At the PBE0@PBE level, 4H-zinc sulfide (initial space group P63mc, form 2) shows a theoretical minimum direct band gap of 4.206 eV. In the lab, it shows a band gap of 3.85 eV (4H).

According to PBE, rhombohedral Hf3Sn3N8 in R-3m has a heat of formation of -0.7 eV/atom.

At the PBEsol level, orthorhombic Ga2AlAs3 in Imm2 shows a theoretical minimum direct band gap of 0.882 eV.

According to r2SCAN, cubic indium in I-43d ((001)-plane biaxial strain: -3%, cell clamped out of plane) has a half-trace of the in-plane stress tensor (compression negative) of -3.134 GPa.

According to PBE, Ni3Al2 in P4/mmm (+2.25% biaxial strain in the (001) plane) has a total magnetic moment per atom of 0.0 Bohr magnetons per atom.

According to r2SCAN, tetragonal Na2HgI4 in I-4 ((001)-plane biaxial strain: +1%) has a me* of 0.55 m_e.

At the PET-OMat-S (machine-learned potential) level, rhombohedral TiTaNb2Co8 in R3m shows a heat of formation of -0.2 eV/atom.

According to PBE, monoclinic Si3CO8 in C2/m (P = 4 GPa) has a volume of 8 Å^3/atom.